{"compound": "BeZnHg4TeSe5", "space_group": "Cm, monoclinic", "method": "HSE06", "remark": "doubtful: it includes the strain energy of another functional's geometry", "energy of mixing from Be2Hg4TeSe5 and Zn2Hg4TeSe5 in the Cm structure [meV/atom]": 8.326}